Calculated properties

| compound | space group | system | method | remark | result |
|---|---|---|---|---|---|
| N diffusion along the Σ17 (410)[001] symmetric tilt grain boundary in fcc Cu | - | - | PBEsol | the same calculation in r2SCAN missed its lab check | segregation energy from its most stable site in bulk Cu (negative if bound) -1.02 eV |
| AlI3 adsorbed on Al-terminated γ-TiAl(110) precovered with 17.5 F per nm² | - | 1.37 nm² cell | optB88-vdW//rev-vdW-DF2 | the same calculation in rev-vdW-DF2 missed its lab check on clean surfaces; the surface itself rearranges; the layer rearranges into a higher form than its reference, and a lower one may exist; it may split as it lands; the layer has a lower arrangement that the search missed; the search may have missed a lower arrangement of the layer; may include a further rebuilding of the surface | adsorption energy (negative if bound) -1.50 eV |
| sublimation Zn2(C9H18NO)2(Et)2(s) → Zn2(C9H18NO)2(Et)2(g) (C9H18NO has SMILES CC1(C)CCCC(C)(C)N1[O-]) | - | molecular crystal, space group P-1, 1 formula unit per primitive cell, an ordered model of a disordered crystal | rev-vdW-DF2 | this method missed its lab check on differences between like compounds; probably too high, as the crystal has no thermal expansion or disorder | sublimation entropy at 298 K and 1 bar 263 J/(mol K) |
| the reaction SiH2Cl2* → SiHCl2* + H* on Si-terminated CoSi2(111) precovered with 5.4 Co per nm² | - | 1.12 nm² cell | RPBE//rev-vdW-DF2 | - | reverse activation barrier from the separately adsorbed products 0.05 eV; energy of the transition state relative to the gas-phase reactant -1.39 eV |
| amorphous In-Ga-Zn-O (In:Ga:Zn = 2:1:1) | - | O atom (bonded to 1 In and 2 Ga; to 2 In and 2 Ga without the defect; 2.60 Å from the defect) at an O vacancy holding two H (charge +2; as one H on metal and a hydroxyl; the missing O was bonded to 1 In, 2 Ga and 1 Zn; nearest metals Ga at 1.7 Å, Zn at 2.0 Å, In at 2.2 Å, Ga at 2.9 Å and In at 3.8 Å) | HSE06 on r²SCAN geometries | such values missed their lab check; a learned potential made the glass | quadrupole coupling C_Q of ¹⁷O -4.50 MHz |
| α-quartz silica | P3221, #154 | complex formed by a Mg dopant on a Si site and Li at an interstitial site, charge 0, spin 1/2, about C1 symmetry, nucleus: O with 2 Si at 1.59 to 1.63 Å, 2.53 Å from the atom with the most spin | PBEsol on HSE06 geometries | - | isotropic ¹⁷O hyperfine coupling a -0.18 MHz; axial ¹⁷O hyperfine coupling b (A∥ = a + 2b) -9.10 MHz; quadrupole coupling eQVzz/h of ¹⁷O -4.86 MHz; net spin on the atom (in its Voronoi cell) 0.053 electrons |
| amorphous In-Ga-Zn-O (In:Ga:Zn = 2:3:1) | - | O atom (bonded to 2 In and 1 Ga; 2.87 Å from the defect) at an O vacancy (charge +2; the missing O was bonded to 1 In, 2 Ga and 1 Zn; nearest metals Zn at 2.2 Å, Ga at 2.3 Å, Ga at 2.3 Å, In at 2.5 Å and Ga at 3.3 Å) | LAK on r²SCAN geometries | such values missed their lab check; a learned potential made the glass; includes a lasting rearrangement of the glass | quadrupole coupling C_Q of ¹⁷O 4.07 MHz |
| reaction CH2CHCH* + O* → CH2CHC* + OH* on the Pt(111) surface | - | - | optB88-vdW//rev-vdW-DF2 | the same calculation in rev-vdW-DF2 missed its lab check | activation barrier from the separately adsorbed reactants 1.43 eV |
| one Ta atom on free-standing monolayer 1H-MoS2 with one S vacancy in the top face, under 4% biaxial tensile strain | - | where it lands from below | r²SCAN+rVV10 | - | Bader charge of Ta 1.38 e; Hirshfeld moment of Ta 0.03 μB; net spin moment 1 μB; shortest Ta-S distance 2.26 Å; shortest Ta-Mo distance 2.59 Å |
| reaction Ni(tmeda)Cl2* + Al(CH3)3* → Ni(tmeda)Cl* + Al(CH3)3Cl* on Ni(111) | - | tmeda: tetramethylethylenediamine | harmonic transition-state theory on rev-vdW-DF2 | this method missed its lab check on barriers; a bond is so stretched that an adsorbate may be little more than its pieces; the path may rise further; only an estimate, as no saddle converged | log10 of the backward rate constant in s⁻¹ (300 °C, per site at unit coverages) 5.2 |
| Hf-site K in amorphous Hf41Si11N48 | - | mean over sites | r²SCAN | not checked against measurements; a learned potential made the glass | substitution energy (against bulk K and bulk Hf) 3.34 eV |
| bare monoclinic HfO2(-111) | - | reaction Hf(NMe2)4 → Hf(NMe2)3* + NMe2* (dissociative adsorption), 1.31 nm² cell | HSE06-D3(BJ)//r²SCAN+rVV10 | r2SCAN+rVV10 missed its lab check on barriers; a higher saddle may lie on the way; other bonds change too; the saddle covers only a later part of the step; the saddle covers only part of the step | reverse barrier 0.38 eV |
| cubic iridium | Fm-3m, #225 | cleavage through a sheet of Mn on Ir sites in the (111) plane, 3.91 Mn per nm² or 1 per 4 primitive cells of the plane, neutral cell, cut between atomic planes 2.22 Å apart | r²SCAN | this method missed its lab check | change in the relaxed work of separation per Mn atom (its segregation energy from the crystal to the new surface, negative if it embrittles) -0.12 eV; relative change in the relaxed work of separation (from the pure crystal's) -1.5 % |
| reconstructed amorphous Al2O3 with OH, plus 0.9 HF per nm² | - | recoil ejection of AlF(OH) from the surface, kick along the outward normal to the group AlF(OH) as a whole, which has 2 Al-O bonds to the surface and whose Al lies 2.05 Å below the highest atom, 1.11 nm² cell at 0 K | r²SCAN molecular dynamics | not checked against measurements; a learned potential made the glass; the threshold for a recoil of one of its atoms alone could be quite different | threshold recoil energy 15.8 eV; ratio of the threshold recoil energy to the frozen-atom removal energy 1.85 |
| amorphous InGaZnO4 surface carrying 6.9 × 10¹⁴ OH/cm² | - | band of the bend of OH bonded to two Zn (mixed with the bend of OH bonded to Ga and In; the lower in wavenumber of 2 such; one mode per cell) at the reacting site after the step O-H* + AlMe3 → O-AlMe2* + CH4, 1.2 nm² cell | PBEsol | not checked against measurements; one small patch, and a learned potential made the glass; the product may have lower forms; rough, from few k-points | infrared intensity (per cell, summed over both in-plane directions) 78 km/mol |
| gallium nitride | - | complex formed by a Be dopant on a Ga site and F at an interstitial site, charge 0 | r²SCAN | such values missed their lab check, which had only other elements | initial-state Ga 2p binding-energy shift from the perfect crystal (one atom 2.9 Å from the defect's centre) -0.04 eV; initial-state Ga 2p binding-energy shift from the perfect crystal (mean over 2 atoms 3.1 Å from the defect's centre) 0.26 eV; initial-state Ga 2p binding-energy shift from the perfect crystal (one atom 3.2 Å from the defect's centre) 0.24 eV; initial-state Ga 2p binding-energy shift from the perfect crystal (one atom 3.3 Å from the defect's centre) -0.12 eV; initial-state Ga 2p binding-energy shift from the perfect crystal (one atom 3.4 Å from the defect's centre) -0.23 eV; initial-state Ga 2p binding-energy shift from the perfect crystal (mean over 2 atoms 3.5 Å from the defect's centre) -0.12 eV |
| In-Zn-O in the amorphous phase (In:Zn at. ratio 2:1) | - | In atom (bonded to 6 O; 3.98 Å from the defect) at an O vacancy holding one H (charge +1; as H on metal; the missing O was bonded to 3 In; nearest metals In at 2.0 Å, In at 2.3 Å, In at 3.4 Å, In at 3.6 Å and In at 3.8 Å) | r²SCAN | such values missed their lab check, which had only other elements; a learned potential made the glass; the sign means little, as η is near 1 | quadrupole coupling C_Q of ¹¹⁵In 180 MHz; field-gradient asymmetry η 0.97 |
| tetragonal Nb4N3 | I4/mmm, #139 | F trapped at a vacancy of Nb, the lowest of the inequivalent Nb sites | RPBE on rescaled r²SCAN geometries | not checked against measurements; the lowest interstitial has a host atom off its site, which may take a high barrier to reach | log10 of the vacancies per host atom needed to trap half of the F (100 °C) -24.5; log10 of the vacancies per host atom needed to trap half of the F (400 °C) -13.6; log10 of the vacancies per host atom needed to trap half of the F (800 °C) -8.5 |
| bare AlN(10-10) | - | ordered monolayer of the carboxylic acid C3H6O2 (R-COOH → RCOO* + H*, R = ethyl, H* on a surface anion), 2.59 molecules per nm², 2 per cell | r²SCAN+rVV10 on rev-vdW-DF2 geometries | this kind of calculation missed its lab check; such changes were mostly too negative | change in work function on coating (the step in the vacuum level, with no band bending) -1.65 eV |
| O vacancy near the nitrided SiO2/4H-SiC interface (polar faces) | - | 2.3 Å into the amorphous SiO2 from interface 1, the Si face, (0001), of 4H-SiC against nitrided SiO2, total charge +1, reaction: Si-H-Si → Si-Si + H on a nearby anion | HISS + transition-state theory with a kT/h prefactor | one path at one site in one model; a higher saddle may be missing; the products have a lower arrangement; not checked against measurements | log10 of the zero-point-corrected reverse rate per second (at 125 °C) -4.9; log10 of the zero-point-corrected reverse rate per second (at 400 °C) 2.6 |
| 4H-silicon carbide | P63mc, #186 | Al at an interstitial site, 4H polytype, charge +1, no free-carrier scattering, 1e20 defects/cm³, averaged over directions | r²SCAN + T-matrix and Boltzmann transport | this method missed its lab check on dopants that give free carriers; the defect's scattering is probably a little low | lattice thermal conductivity at 300 K (with only the defect's force-constant change, as if it had no mass) 226 W/(m K) |
| gas-phase dissociation YH(tBu)2 → YH(tBu) + tBu | - | - | B2GP-PLYP-D3(BJ)//ωB97X-D3(BJ) | not checked against measurements | bond dissociation energy at 0 K 2.51 eV |
| reaction Ti(CH3)2Cp2* → Ti(CH3)2(Cp)* + (Cp)* on Si-terminated C54-TiSi2(111) precovered with 13.2 H per nm² | - | 1.82 nm² cell | harmonic transition-state theory on RPBE//rev-vdW-DF2 | the layer has a lower arrangement that the search missed; the surface itself rearranges; counts from the reactant's rearranged layer; the top may be too high, as its layer is in a higher form than the reactant's; the search may have missed a lower arrangement of the layer; may include a further rebuilding of the surface; a lower path may have been missed; may be too fast, as any rise to the separated fragments isn't counted | log10 of the reaction probability per collision from the gas (300 °C, if the layer doesn't block it) -27.6 |
| Ta on W's site in free-standing monolayer WS2 (2H) under 4% biaxial tension | - | - | HSE06 | - | most stable charge with Fermi level in mid gap -1 e; highest stable charge 0.00 e; lowest stable charge -1 e |
| In-Zn-O in the amorphous phase (In:Zn at. ratio 1:3) | - | In atom (bonded to 5 O; 3.42 Å from the defect) at an O vacancy (charge +2; the missing O was bonded to 2 In and 2 Zn; nearest metals Zn at 2.1 Å, Zn at 2.5 Å, In at 2.5 Å, Zn at 2.9 Å and In at 2.9 Å) | r²SCAN | such values missed their lab check, which had only other elements; a learned potential made the glass; includes a lasting rearrangement of the glass; the sign means little, as η is near 1 | quadrupole coupling C_Q of ¹¹⁵In 217 MHz; field-gradient asymmetry η 0.93 |
| Ga-Zn-O in the amorphous phase (Ga:Zn at. ratio 5:1) | - | O atom (of a hydroxyl; neighbours Ga at 2.03 Å (which has 4 O), Ga at 2.10 Å (5 O), Zn at 2.36 Å (5 O); H at 0.981 Å; 0.98 Å from the defect) at interstitial H (charge +1; as a hydroxyl; nearest metals Ga at 2.4 Å, Ga at 2.4 Å, Ga at 2.5 Å, Ga at 2.9 Å and Zn at 3.1 Å) | HSE06 on r²SCAN geometries | such values missed their lab check; a learned potential made the glass | quadrupole coupling C_Q of ¹⁷O 7.33 MHz; field-gradient asymmetry η 0.43 |
| amorphous In-Ga-Zn-O (In:Ga:Zn = 4:2:3) | - | O atom (bonded to 3 In and 1 Zn; 3.17 Å from the defect) at an O vacancy holding one H (charge -1; as H on metal; the missing O was bonded to 1 In, 1 Ga and 2 Zn; nearest metals Ga at 1.7 Å, Zn at 1.9 Å, Zn at 1.9 Å, In at 2.6 Å and Ga at 3.2 Å) | HSE06 on r²SCAN geometries | such values missed their lab check; a learned potential made the glass; metals trap two of the electrons, and in HSE06 such forms are almost never as stable as charge +1 | quadrupole coupling C_Q of ¹⁷O 3.14 MHz |
| rutile titanium dioxide | P42/mnm, #136 | Ta dopant on a Ti site, charge 0, spin 1/2, about C2v symmetry, nucleus: Ti with 6 O at 2.00 to 2.03 Å, with the most spin | PBEsol on HSE06 geometries | hardly checked against measurements for such a metal; the defect's images may have set the spin's place; much of the isotropic part may be the PAW potential's error; the orbital term is left out, and may be large | isotropic ⁴⁷Ti hyperfine coupling a 11.7 MHz |
| TS for O penetration into the Co/Si-terminated CoSi(100) surface | - | the most weakly bound atom of an adsorbed layer of 10.3 O atoms/nm² (8 per cell), with the others left on the surface, between its most stable site up to 2.15 Å deep and that 2.15 to 4.3 Å deep | rev-vdW-DF2 | - | height of O above the clean surface's top atoms -2.88 Å; distance from O to the nearest Si 1.68 Å; distance from O to the nearest Co 1.83 Å; distance from O to the nearest other O of the layer 4.36 Å; Bader charge of O -1.50 e |
| gas-phase dipolar dissociation e⁻ + Cr(C2H4)(CO)4 → Cr(CO)4⁻ + C2H4⁺ + e⁻ | - | - | ωB97M-V//ωB97X-D3(BJ) | not checked against measurements | thermochemical threshold energy at 0 K 10.05 eV |
| gaseous IrCp(CO)(NMe3) | - | name: carbonyl(cyclopentadienyl)(trimethylamine)iridium | G0W0@ωB97X-D3(BJ)//ωB97X-D3(BJ) | not checked against measurements | binding energy of occupied level 13 (counted from the highest, with levels of like energy grouped) 14.1 eV; binding energy of occupied level 14 (counted from the highest, with levels of like energy grouped) 14.6 eV; binding energy of occupied level 15 (counted from the highest, with levels of like energy grouped) 14.7 eV; binding energy of occupied level 16 (counted from the highest, with levels of like energy grouped) 14.8 eV; binding energy of occupied level 17 (counted from the highest, with levels of like energy grouped) 16.6 eV; binding energy of occupied level 18 (counted from the highest, with levels of like energy grouped) 17.0 eV |
| cubic gallium arsenide | F-43m, #216 | interstitial Cu at the Ga core of the perfect 60° dislocation, Burgers vector 1/2⟨110⟩, line along ⟨110⟩, glide plane (111), core structure: glide set, with a 5/7 ring and a single period, one defect per 16.0 Å of line | r²SCAN | this method missed its lab check in Si; includes the potential of a charged line, which depends on the cell | binding energy to the dislocation (positive if they attract, Fermi level 0.16 eV above the valence band) 0.36 eV; binding energy to the dislocation (positive if they attract, Fermi level 0.72 eV above the valence band) 1.09 eV |